Within TASK, an O vacancy near the interface of amorphous SiO2 on amorphous InGaZnO4 (model 2) (5.7 Å into the amorphous SiO2 from interface 1) (remark: one site in one model; one charge is only metastable; the same calculation in HSE06 missed its lab check) is found to have a transition level above valence band of amorphous InGaZnO4 (+1/0) of -0.20 eV.
an O vacancy near the interface of amorphous HfO2 on amorphous InGaZnO4 (2.7 Å into the amorphous InGaZnO4 from interface 1, at a site bonded to 1 Ga + 1 In + 1 Zn) was studied in TASK (remark: one site in one model; a metastable level in HSE06; the glass itself may hold the carrier; a lower structure may be missing; the same calculation in HSE06 missed its lab check), where its transition level above valence band of amorphous InGaZnO4 (+2/+1) equals 2.14 eV.
Within r²SCAN, V_O near the a-Al2O3/a-InGaZnO4 interface (at a depth of 5.1 Å in amorphous Al2O3 from interface 1, 4-fold coordinated by Al) (remark: one site in one model; one charge is only metastable; the same calculation in HSE06 missed its lab check) is found to have a transition level above valence band of amorphous InGaZnO4 (+1/0) of 2.50 eV.